Computed values

| compound | symmetry | system | theory | result |
|---|---|---|---|---|
| Bi2 I1 Lu1 O4 | P4/mmm, no. 123 | temperature: 300 | Boltzmann equation in PET-MAD, on a structure that the potential relaxed and DFT didn't | share of the lattice thermal conductivity that is tunnelling between modes at 300 K by the Boltzmann equation in a learned potential 6 %; share of the heat-carrying phonons' scattering that is by four-phonon collisions at 300 K by the Boltzmann equation in a learned potential 8 %; free path beyond which half of the heat is carried at 300 K by the Boltzmann equation in a learned potential 13.0 nm |
| PbCd2O4 | Pbam | temperature: 300 | Boltzmann equation in PET-MAD, on a structure that the potential relaxed and DFT didn't | share of the lattice thermal conductivity that is tunnelling between modes at 300 K by the Boltzmann equation in a learned potential 8 %; share of the heat-carrying phonons' scattering that is by four-phonon collisions at 300 K by the Boltzmann equation in a learned potential 6 %; free path beyond which half of the heat is carried at 300 K by the Boltzmann equation in a learned potential 23.8 nm |
| As2 K2 Sn1 | Ibam, no. 72 | temperature: 300 | Boltzmann equation in PET-MAD, on a structure that the potential relaxed and DFT didn't | share of the lattice thermal conductivity that is tunnelling between modes at 300 K by the Boltzmann equation in a learned potential 21 %; share of the heat-carrying phonons' scattering that is by four-phonon collisions at 300 K by the Boltzmann equation in a learned potential 23 %; free path beyond which half of the heat is carried at 300 K by the Boltzmann equation in a learned potential 6.9 nm |
| O4 Si1 W1 | C2/m, no. 12 | temperature: 300 | Boltzmann equation in PET-MAD, on a structure that the potential relaxed and DFT didn't | share of the lattice thermal conductivity that is tunnelling between modes at 300 K by the Boltzmann equation in a learned potential 1 %; share of the heat-carrying phonons' scattering that is by four-phonon collisions at 300 K by the Boltzmann equation in a learned potential 2 %; free path beyond which half of the heat is carried at 300 K by the Boltzmann equation in a learned potential 150.1 nm |
| Cs3 N3 Re1 | C2/m, no. 12 | temperature: 300 | Boltzmann equation in PET-MAD, on a structure that the potential relaxed and DFT didn't | share of the lattice thermal conductivity that is tunnelling between modes at 300 K by the Boltzmann equation in a learned potential 27 %; share of the heat-carrying phonons' scattering that is by four-phonon collisions at 300 K by the Boltzmann equation in a learned potential 17 %; free path beyond which half of the heat is carried at 300 K by the Boltzmann equation in a learned potential 3.6 nm |
| Li1 O4 Ta1 W1 | Pm, no. 6 | temperature: 300 | Boltzmann equation in PET-MAD, on a structure that the potential relaxed and DFT didn't | share of the lattice thermal conductivity that is tunnelling between modes at 300 K by the Boltzmann equation in a learned potential 1 %; share of the heat-carrying phonons' scattering that is by four-phonon collisions at 300 K by the Boltzmann equation in a learned potential 10 %; free path beyond which half of the heat is carried at 300 K by the Boltzmann equation in a learned potential 71.8 nm |
| Cu1 Ga1 O2 | R-3m, no. 166 | temperature: 300 | Boltzmann equation in PET-MAD, on a structure that the potential relaxed and DFT didn't | share of the lattice thermal conductivity that is tunnelling between modes at 300 K by the Boltzmann equation in a learned potential 1 %; share of the heat-carrying phonons' scattering that is by four-phonon collisions at 300 K by the Boltzmann equation in a learned potential 18 %; free path beyond which half of the heat is carried at 300 K by the Boltzmann equation in a learned potential 107.2 nm |
| Au1 Be1 S3 Sc1 | P3m1, no. 156 | temperature: 300 | Boltzmann equation in PET-OMAD, on a structure that the potential relaxed and DFT didn't | share of the lattice thermal conductivity that is tunnelling between modes at 300 K by the Boltzmann equation in a learned potential 3 %; share of the heat-carrying phonons' scattering that is by four-phonon collisions at 300 K by the Boltzmann equation in a learned potential 8 %; free path beyond which half of the heat is carried at 300 K by the Boltzmann equation in a learned potential 14.6 nm |
| O3 Pb1 Po1 | P4_1, no. 76 | temperature: 300 | Boltzmann equation in PET-MAD, on a structure that the potential relaxed and DFT didn't | share of the lattice thermal conductivity that is tunnelling between modes at 300 K by the Boltzmann equation in a learned potential 36 %; share of the heat-carrying phonons' scattering that is by four-phonon collisions at 300 K by the Boltzmann equation in a learned potential 13 %; free path beyond which half of the heat is carried at 300 K by the Boltzmann equation in a learned potential 11.1 nm |
| As12 Ce1 Os4 | Im-3, no. 204 | temperature: 300 | Boltzmann equation in PET-OMat, on a structure that the potential relaxed and DFT didn't | share of the lattice thermal conductivity that is tunnelling between modes at 300 K by the Boltzmann equation in a learned potential 3 %; share of the heat-carrying phonons' scattering that is by four-phonon collisions at 300 K by the Boltzmann equation in a learned potential 11 %; free path beyond which half of the heat is carried at 300 K by the Boltzmann equation in a learned potential 33.7 nm |
| Br1 Cl2 La2 N1 | Ima2, no. 46 | temperature: 300 | Boltzmann equation in PET-MAD, on a structure that the potential relaxed and DFT didn't | share of the lattice thermal conductivity that is tunnelling between modes at 300 K by the Boltzmann equation in a learned potential 19 %; share of the heat-carrying phonons' scattering that is by four-phonon collisions at 300 K by the Boltzmann equation in a learned potential 12 %; free path beyond which half of the heat is carried at 300 K by the Boltzmann equation in a learned potential 3.0 nm |
| Ba2 O4 Ti1 | C2/m, no. 12 | temperature: 300 | Boltzmann equation in PET-MAD, on a structure that the potential relaxed and DFT didn't | share of the lattice thermal conductivity that is tunnelling between modes at 300 K by the Boltzmann equation in a learned potential 27 %; share of the heat-carrying phonons' scattering that is by four-phonon collisions at 300 K by the Boltzmann equation in a learned potential 17 %; free path beyond which half of the heat is carried at 300 K by the Boltzmann equation in a learned potential 3.8 nm |
| Nb1 O4 Rh1 | I4_1md, no. 109 | temperature: 300, grain: 20 | Boltzmann equation in PET-MAD, on a structure that the potential relaxed and DFT didn't | share of the lattice thermal conductivity that is tunnelling between modes at 300 K by the Boltzmann equation in a learned potential 6 %; share of the heat-carrying phonons' scattering that is by four-phonon collisions at 300 K by the Boltzmann equation in a learned potential 8 %; free path beyond which half of the heat is carried at 300 K by the Boltzmann equation in a learned potential 34.0 nm; mean lattice thermal conductivity in grains of 20 nm at 300 K by the Boltzmann equation in a learned potential 3.94 W/(m K) |
| Ba1 Be4 O5 | Fmm2, no. 42 | temperature: 300 | Boltzmann equation in PET-MAD, on a structure that the potential relaxed and DFT didn't | share of the lattice thermal conductivity that is tunnelling between modes at 300 K by the Boltzmann equation in a learned potential 3 %; share of the heat-carrying phonons' scattering that is by four-phonon collisions at 300 K by the Boltzmann equation in a learned potential 5 %; free path beyond which half of the heat is carried at 300 K by the Boltzmann equation in a learned potential 11.2 nm |
| Co1 F6 Li1 Rb2 | P-3m1, no. 164 | temperature: 300 | Boltzmann equation in PET-MAD, on a structure that the potential relaxed and DFT didn't | share of the lattice thermal conductivity that is tunnelling between modes at 300 K by the Boltzmann equation in a learned potential 11 %; share of the heat-carrying phonons' scattering that is by four-phonon collisions at 300 K by the Boltzmann equation in a learned potential 16 %; free path beyond which half of the heat is carried at 300 K by the Boltzmann equation in a learned potential 6.5 nm |
| Ag1 Br1 In2 S3 | Ima2, no. 46 | temperature: 300 | Boltzmann equation in PET-MAD, on a structure that the potential relaxed and DFT didn't | share of the lattice thermal conductivity that is tunnelling between modes at 300 K by the Boltzmann equation in a learned potential 19 %; share of the heat-carrying phonons' scattering that is by four-phonon collisions at 300 K by the Boltzmann equation in a learned potential 14 %; free path beyond which half of the heat is carried at 300 K by the Boltzmann equation in a learned potential 20.9 nm |